DFT results

formula; system; functional; remark; result
fluorosilicate glass (SiOF) with 7 atomic percent fluorine (model composition Si36F8O68); reaction Si-F + H2S → Si-SH + HF of one molecule with one Si-F bond, one 1.58 Å bond sampled as typical, leaving F initially bonded to 1 Si, attacked Si lying 1.58 Å from its F neighbour and 1.61, 1.61 and 1.61 Å from its three O neighbours; r²SCAN+rVV10; "this method missed its lab check on reaction energies; the glass is a bond-switching model"; "ΔG_r (byproduct removed to the gas phase, T = 25 °C, p_i = 1 bar for every gas) 1.08 eV; ΔG_r (byproduct removed to the gas phase, T = 400 °C, p_i = 1 bar for every gas) 1.12 eV; ΔG_r (byproduct removed to the gas phase, T = 900 °C, p_i = 1 bar for every gas) 1.13 eV"
As2Se3 (amorphous); reaction As-Se + H2 → As-H + H-Se of one molecule with one As-Se bond, representative scissile bond of 2.42 Å, attacked As center 3-fold coordinated by Se, departing Se 2-fold by As with a bond angle of 91°; r²SCAN+rVV10; "this method missed its lab check on reaction energies; a learned potential made the glass; the attacked bond doesn't fully break"; "free energy change of the reaction at 25 °C with every gaseous species at 1 bar 1.43 eV; free energy change of the reaction at 400 °C with every gaseous species at 1 bar 1.89 eV; free energy change of the reaction at 900 °C with every gaseous species at 1 bar 2.49 eV"
amorphous SiO2 with one OH group to six Si (modelled as Si36O75H6); reaction Si-OH + CH3OH → Si-OCH3 + H2O of one molecule with one Si-OH bond, at one 1.62 Å bond picked for a low product, with the attacked Si bonded to 4 O, and the leaving O to 1 H and 1 Si at an angle of 115° to the bond; r²SCAN+rVV10; "this method missed its lab check on reaction energies; the glass is a bond-switching model"; "ΔG_r (byproduct removed to the gas phase, T = 25 °C, p_i = 1 bar for every gas) -0.16 eV; ΔG_r (byproduct removed to the gas phase, T = 400 °C, p_i = 1 bar for every gas) -0.13 eV; ΔG_r (byproduct removed to the gas phase, T = 900 °C, p_i = 1 bar for every gas) -0.10 eV"
glassy SiO_x at x = 1.75 (Si40O70 structural model); reaction Si-Si + NH3 → Si-NH2 + H-Si of one molecule with one Si-Si bond, for a typical Si–Si bond of 2.35 Å, with 3 O and 1 Si neighbors on the attacked atom and 3 O and 1 Si on the leaving atom, whose other bonds make angles of 102°, 103° and 132° with this bond; r²SCAN+rVV10; "this method missed its lab check on reaction energies; the glass is a bond-switching model; other bonds change too"; "free energy change of the reaction at 25 °C with every gaseous species at 1 bar 0.63 eV; free energy change of the reaction at 400 °C with every gaseous species at 1 bar 1.32 eV; free energy change of the reaction at 900 °C with every gaseous species at 1 bar 2.20 eV"
amorphous Hf2Si2O5N2; reaction Hf-N + H2 → Hf-H + H-N of one molecule with one Hf-N bond, at one 2.05 Å bond picked for a low product, with the attacked Hf bonded to 3 N and 3 O, and the leaving N to 1 Si and 2 Hf at angles of 116° and 130° to the bond; r²SCAN+rVV10; "this method missed its lab check on reaction energies; a learned potential made the glass; other bonds change too; the search is unsure in glasses with a metal; the attacked bond doesn't fully break"; "free energy change of the reaction at 25 °C with every gaseous species at 1 bar 0.07 eV; free energy change of the reaction at 400 °C with every gaseous species at 1 bar 0.59 eV; free energy change of the reaction at 900 °C with every gaseous species at 1 bar 1.29 eV"
amorphous SiOCN with 11% H (modelled as Si40O40N18C10H14); reaction Si-N + H2S → Si-SH + H-N of one molecule with one Si-N bond, at one 1.74 Å bond picked as typical, with the attacked Si bonded to 2 O and 2 N, and the leaving N to 3 Si at angles of 107° and 124° to the bond; r²SCAN+rVV10; "this method missed its lab check on reaction energies; the glass is a bond-switching model"; "free energy change of the reaction at 25 °C with every gaseous species at 1 bar 2.48 eV; free energy change of the reaction at 400 °C with every gaseous species at 1 bar 3.14 eV; free energy change of the reaction at 900 °C with every gaseous species at 1 bar 3.99 eV"
amorphous GeO2; reaction Ge-O + HCl → Ge-Cl + H-O of one molecule with one Ge-O bond, at one 1.75 Å bond picked for a low transition state, with the attacked Ge bonded to 4 O, and the leaving O to 2 Ge at an angle of 119° to the bond; r²SCAN+rVV10; "this method missed its lab check on reaction energies; a learned potential made the glass"; "free energy change of the reaction at 25 °C with every gaseous species at 1 bar 0.11 eV; free energy change of the reaction at 400 °C with every gaseous species at 1 bar 0.66 eV; free energy change of the reaction at 900 °C with every gaseous species at 1 bar 1.36 eV"
Ga2O3 (amorphous); reaction Ga-O + HBr → Ga-Br + H-O of one molecule with one Ga-O bond, single 1.96 Å bond picked for low TS energy, attacked Ga 5-fold coordinated by O, leaving O 3-fold coordinated by Ga with its other bonds at 95° and 106° to this one; r²SCAN+rVV10; "this method missed its lab check on reaction energies; a learned potential made the glass; other bonds change too; the search is unsure in glasses with a metal; the molecule falls apart with no barrier; includes a lasting rearrangement of the glass"; "free energy change of the reaction at 25 °C with every gaseous species at 1 bar -0.28 eV; free energy change of the reaction at 400 °C with every gaseous species at 1 bar 0.32 eV; free energy change of the reaction at 900 °C with every gaseous species at 1 bar 1.10 eV"